DFT results

Crystal; Symmetry; Method; Result; lab value
MgPd2Ga4; P42/mnm; DFT-r2SCAN; resistivity times mean free path along worst axis 16.1 ×10⁻¹⁶ Ω m²; -
KNa2PbF8; P2/m; r2SCAN shifted to the HSE06 gap; "onset of direct absorption at 1 per μm 4.45 eV; calculated onset above band gap 0.02 eV; onset of direct absorption at 10 per μm 4.87 eV; direct absorption at 589 nm 0.00 per μm; efficiency of an ideal solar cell 0.5 μm thick by direct absorption 0.0 %"; -
Nb4Co5Sb5; I-4; DFT-r2SCAN; "electron mass (in the ab plane) 2.1 m_e; electron mass (along c) 1.9 m_e"; -
C5H6ClN3; P21/c; r2SCAN+rVV10 shifted to the HSE06 gap; "refractive index at long wavelengths 1.77; electronic permittivity 3.12; refractive index at 589 nm 1.81; birefringence at long wavelengths 0.409; birefringence at 589 nm 0.455; Abbe number 24"; -
MgPH; C2; r2SCAN + spin-orbit coupling; "valence spin splitting 3 meV; conduction spin splitting 0.00 meV"; -
Ba4SrTe5; I4/mmm; r2SCAN+rVV10; electron effective mass 0.40 electron masses; -
SrTiO3; P4mm; r2SCAN shifted to the HSE06 gap; "refractive index at 589 nm (across c) 2.30; refractive index at 589 nm (along c) 2.29"; SrTiO3 (Pm-3m): refractive index = 2.49, refractive index = 2.49 (average index)
W3Mo5; Im-3m; DFT-r2SCAN; "nearest neighbours (Mo–Mo) 2.73 Å; nearest neighbours (W–Mo) 2.73 Å"; -